DFT results

1. Cd4Se3S (I-42m, No. 121), temperature: 300: r²SCAN+rVV10 lattice thermal conductivity along c at 300 K by the Boltzmann equation in r2SCAN 5.66 W/(m K)
2. MgHgTe2 (I-42d), temperature: 300: r²SCAN+rVV10 lattice thermal conductivity along c at 300 K by the Boltzmann equation in r2SCAN 0.72 W/(m K), rise in the lattice thermal conductivity in r2SCAN with dispersion forces at 300 K with one isotope of each element 0.8 %
3. Zn3BeSe4 (I-42m, No. 121), temperature: 300, grain: 20: r2SCAN lattice thermal conductivity along c at 300 K by the Boltzmann equation in r2SCAN 14.60 W/(m K)
4. monticellite (CaMgSiO4) (Pnma, No. 62), temperature: 300: r2SCAN lattice thermal conductivity along c at 300 K by the Boltzmann equation in r2SCAN 7.69 W/(m K) [observed: thermal conductivity 3.18 W/(m K) (monticellite, 298 K)]
5. LaNiI (P-3m1, No. 164), temperature: 300: r²SCAN+rVV10 lattice thermal conductivity along c at 300 K by the Boltzmann equation in r2SCAN 0.62 W/(m K)
6. Sc2GeTe4 (C2/m, No. 12), temperature: 300: r2SCAN lattice thermal conductivity along c at 300 K by the Boltzmann equation in r2SCAN 0.92 W/(m K)
7. InSiSe3 (R-3, No. 148), temperature: 300: r²SCAN+rVV10 lattice thermal conductivity along c at 300 K by the Boltzmann equation in r2SCAN 1.36 W/(m K)
8. ZnBeGe2N4 (Pc), temperature: 300, grain: 20: r2SCAN lattice thermal conductivity along c at 300 K by the Boltzmann equation in r2SCAN 45.25 W/(m K)
9. AlSiCN (Pmc21), temperature: 300, grain: 20: r2SCAN lattice thermal conductivity along c at 300 K by the Boltzmann equation in r2SCAN 198.04 W/(m K)
10. Sr-gehlenite (Sr2Al2SiO7) (Cmm2, No. 35), temperature: 300: r2SCAN lattice thermal conductivity along c at 300 K by the Boltzmann equation in r2SCAN 3.50 W/(m K)
11. BaBS3 (P21/c), temperature: 300: r2SCAN lattice thermal conductivity along c at 300 K by the Boltzmann equation in r2SCAN 1.12 W/(m K)
12. ZnBe2Se3 (Imm2), temperature: 300: r2SCAN lattice thermal conductivity along c at 300 K by the Boltzmann equation in r2SCAN 22.50 W/(m K)
13. Al2CS (P-3m1, No. 164), temperature: 300: r²SCAN+rVV10 lattice thermal conductivity along c at 300 K by the Boltzmann equation in r2SCAN 3.80 W/(m K)
14. SrCaLaBiO6 (P21, No. 4), temperature: 300: r2SCAN lattice thermal conductivity along c at 300 K by the Boltzmann equation in r2SCAN 2.06 W/(m K)
15. TiGeO4 (I41md, No. 109), temperature: 300, grain: 20: r2SCAN lattice thermal conductivity along c at 300 K by the Boltzmann equation in r2SCAN 6.86 W/(m K)
16. La2Sn2O7 (Fd-3m, No. 227), temperature: 300: r2SCAN lattice thermal conductivity along c at 300 K by the Boltzmann equation in r2SCAN 7.36 W/(m K)